{"formula": "beta-silicon nitride", "case": "started as P63", "xc": "vdW-DF2", "structural energy difference relative to the P63/m form [meV atom⁻¹]": -0.01}